Calculated properties

Within DFT (r2SCAN), Ag in an interstitial position (Ag_i) in ZrSiO4 in I41/amd, No. 141 is found to have a Bader charge on Ag for defect charge state q = +3 of 1.09 e, a Bader charge on Ag for defect charge state q = +2 of 0.88 e, a Bader charge on Ag for defect charge state q = +1 of 0.56 e and a Bader charge on Ag for defect charge state q = -1 of -0.23 e.
Within r2SCAN+rVV10, Ag at the Mo position (Ag_Mo) in 2H-MoTe2 in P63/mmc, No. 194 (remark: this charge state isn't settled) is found to have a Bader charge on Ag for defect charge state q = +2 of 0.03 e.